First-principles data

Calculations on TiN (F-43m, No. 216) with TPSS yield a formation energy of -1.4 eV/atom. Experimentally, TiN (B1, Fm-3m) has a formation enthalpy of -337.9 kJ/mol, or -1.751 eV/atom (298.15 K). With MACE-MPA-0 (machine-learned potential), we obtain for Co4Al3Sn (P4/mmm) a formation energy of -0.4 eV/atom. Calculations on In3Se2S2 (C2/m, No. 12) with r2SCAN+D3(BJ) yield a formation energy of -0.7 eV/atom. With HSE, we obtain for HfRh2Zn (Fm-3m, No. 225) a formation energy of -1.1 eV/atom.